InCs3As2 (Ibam) was studied in HSE06 with spin-orbit coupling, where its difference between the direct and fundamental band gaps (HSE06+SOC) equals 0.03 eV and its HSE06 energy gap without minus with spin-orbit interaction equals 0.02 eV.
GaBi3S6 (Cmc21) was studied in HSE06 with spin-orbit coupling, where its difference between the direct and fundamental band gaps (HSE06+SOC) equals 0.12 eV and its HSE06 energy gap without minus with spin-orbit interaction equals 0.60 eV.
Within HSE06 with spin-orbit coupling, sperrylite (PtAs2) is found to have a difference between the direct and fundamental band gaps (HSE06+SOC) of 0.72 eV and a HSE06 energy gap without minus with spin-orbit interaction of -0.02 eV.
Within HSE06 with spin-orbit coupling, ScZnTlS3 (Cmcm) is found to have a difference between the direct and fundamental band gaps (HSE06+SOC) of 0.35 eV and a HSE06 energy gap without minus with spin-orbit interaction of 0.15 eV.
BeZn3Se4 (I-42m) was studied in HSE06 with spin-orbit coupling, where its difference between the direct and fundamental band gaps (HSE06+SOC) equals 0.00 eV and its HSE06 energy gap without minus with spin-orbit interaction equals 0.14 eV.
PbCaSe2 (P4/mmm) was studied in HSE06 with spin-orbit coupling, where its difference between the direct and fundamental band gaps (HSE06+SOC) equals 0.00 eV and its HSE06 energy gap without minus with spin-orbit interaction equals 0.79 eV.
Within HSE06 with spin-orbit coupling, Ag2SnSe3 (Cc) is found to have a difference between the direct and fundamental band gaps (HSE06+SOC) of 0.00 eV and a HSE06 energy gap without minus with spin-orbit interaction of 0.05 eV.
BeSnSb2 (I-42d) was studied in HSE06 with spin-orbit coupling, where its difference between the direct and fundamental band gaps (HSE06+SOC) equals 0.22 eV and its HSE06 energy gap without minus with spin-orbit interaction equals 0.23 eV.